| Crystal | System | Functional | Remark | Result |
|---|---|---|---|---|
| hydroxylated (0001) surface of hexagonal La2O3 with 10.0 OH groups per nm² | surface O atom (bonded to 5 La; 3.3 Å below the adsorbate-free surface's top heavy atom) beside reacted F2 (split into 2 × F (on La)), surface concentration Γ = 0.83 nm⁻² | HSE06 ΔSCF on r²SCAN+rVV10 geometries | its lab check passed, but had no case like this; one of several forms of this termination; the surface is metastable, as it has a lower form; other products may be lower; a little less sure, as it converged slowly | core-level O 1s binding energy (from the vacuum level of the adsorbate-free surface, calibrated to one measured line) 531.75 eV |
| HfO2(-111) (monoclinic, hydroxylated, 2.3 terminal OH + 2.3 bridging OH + 2.3 H2O per nm²) | O atom (in C5HF6O2; bonded to C, and to Hf of the surface) of reacted hexafluoroacetylacetone (enol) (split into C5HF6O2 (on Hf) and H (on O)), surface concentration Γ = 0.76 nm⁻² | HSE06 ΔSCF on r²SCAN+rVV10 geometries | its lab check passed, but had no case like this; other products may be lower | core-level O 1s binding energy (from the vacuum level of the adsorbate-free surface, calibrated to one measured line) 536.92 eV; core-level O 1s binding-energy shift (relative to the substrate's own line) 2.19 eV |
| clean Co(0001) surface | O atom (bonded to 2 O) of intact adsorbed O3, surface concentration Γ = 1.19 nm⁻² | RPBE ΔSCF on r²SCAN+rVV10 geometries | at best metastable, as a reacted form is lower | core-level O 1s binding energy (from the Fermi level, calibrated to one measured line) 532.64 eV |
| α-cristobalite SiO2(101) with 4.9 single silanols per nm² | surface O atom (bonded to Si, and to Mn of the adsorbate; 0.4 Å below the adsorbate-free surface's top heavy atom) beside the adsorbed product of the step O-Mn(EtCp)* + H2O → O-Mn(OH)* + EtCpH (earlier: Mn(EtCp)2 binds at O-H and loses EtCp as EtCpH), coverage 0.61 per nm² | r²SCAN ΔSCF on r²SCAN+rVV10 geometries | its lab check passed, but had no case like this; the product may have lower forms | core-level O 1s binding energy (from the vacuum level of the adsorbate-free surface, calibrated to one measured line) 536.55 eV; core-level O 1s binding-energy shift (relative to the substrate's own line) -1.43 eV; initial-state part of the O 1s shift (relative to the substrate's own line) -0.98 eV; final-state (screening) part of the O 1s shift (relative to the substrate's own line) -0.45 eV |
| hydroxylated α-Al2O3(0001) (15.3 bridging OH/nm²) | surface O atom (bonded to 2 Al, and to Co of the adsorbate; accepting an H bond from O; 0.1 Å below the adsorbate-free surface's top heavy atom) beside the adsorbed product of the step O-H* + CoCp(CO)2 → O-Co(CO)2* + CpH, surface concentration Γ = 0.73 nm⁻² | HSE06 ΔSCF on r²SCAN+rVV10 geometries | its lab check passed, but had no case like this; the product may have lower forms | core-level O 1s binding energy (from the vacuum level of the adsorbate-free surface, calibrated to one measured line) 533.47 eV; core-level O 1s binding-energy shift (relative to the substrate's own line) -0.69 eV |
| clean anatase TiO2(101) | O atom (bonded to C, and to Ti of the surface) of intact adsorbed CF3COOH, surface concentration Γ = 0.86 nm⁻² | HSE06 ΔSCF on r²SCAN+rVV10 geometries | its lab check passed, but had no case like this | core-level O 1s binding energy (from the vacuum level of the adsorbate-free surface, calibrated to one measured line) 538.31 eV; core-level O 1s binding-energy shift (relative to the substrate's own line) 2.67 eV |
| rutile SnO2(110) bearing terminal and bridging OH at 4.7 and 4.7 nm⁻² respectively | O atom (in C2H8NOSn; bonded to H and Sn) of the adsorbed product of the step (O)2Sn(NMe2)2* + H2O → (O)2Sn(NMe2)(OH)* + HNMe2 (earlier: Sn(NMe2)4 binds at O-H and loses NMe2 as HNMe2, then the grafted group loses NMe2 as HNMe2 to another O-H), surface concentration Γ = 0.78 nm⁻² | HSE06 ΔSCF on r²SCAN+rVV10 geometries | its lab check passed, but had no case like this; one NMe2 had taken a further hydrogen beforehand, which the equation doesn't show; the product may have lower forms | core-level O 1s binding energy (from the vacuum level of the adsorbate-free surface, calibrated to one measured line) 537.05 eV; core-level O 1s binding-energy shift (relative to the substrate's own line) 1.01 eV |
| (2×2)-O/Ru(0001) (0.25 ML, hcp hollow) | O atom (bonded to C, and to Ru of the surface; one of 3 alike) of intact adsorbed Co(CO)3(NO), surface concentration Γ = 0.99 nm⁻² | r²SCAN ΔSCF on r²SCAN+rVV10 geometries | its lab check passed, but had no case like this | core-level O 1s binding energy (from the Fermi level, calibrated to one measured line) 530.97 eV |